First-principles data

Task: estimate the r2SCAN+rVV10 result for Al_Ni at the coincidence interface of Pnma NiSi(010) with a graphene bilayer (preferred site, 1 solute/1.13 nm², 4:21 surface cells, twisted by 12.6°, graphene strained by 2.4% and 1% in plane) (remark: an idealized interface, with no sites tried inside the graphene).
Answer: solute-to-nearest-Ni distance for the Al solute 2.37 angstrom, solute-to-nearest-Si distance for the Al solute 2.42 angstrom, solute-to-nearest-C distance for the Al solute 2.67 angstrom, Bader charge of the Al solute 1.74 e and atomic volume of the Al solute (Voronoi) 16.9 Å^3